With hybrid DFT (HSE06), we obtain for C2 Sb1 Ta1 (P6<sub>3</sub>mc, no. 186) a computed band gap of 0.00 eV.

Calculations on Ge3 S2 Se1 (P-3m1, no. 164) with PBE0 (remark: doubtful: the step to a band edge, which was taken from another method's bands, may not hold here) yield a computed band gap of 0.29 eV.

With DFT (PBEsol), we obtain for MgCdZn2O4 (Pm) a direction-averaged hole mass m<sub>h</sub> (harmonic mean) of 0.512 m_0, a G<sub>VRH</sub> of 32.63 GPa, an aggregate Young's modulus Y (VRH) of 90.10 GPa, a Poisson's ratio (Voigt–Reuss–Hill average) of 0.381 and a polycrystalline longitudinal sound velocity of 5.628 km s⁻¹.

Calculations on BaSrCrO3 (Imm2) with DFT (PBEsol) (remark: not the ground state; doubtful) yield a largest single-site spin moment (m<sub>max</sub>) of 2.635 μB.